* CaMg3Cu3 (0001) surface [#176], 10.6-Å-thick slab: DFT (r2SCAN) near-Fermi-level density of states (DOS, window half-width ≈ 0.2 eV) 0.410 states/eV per atom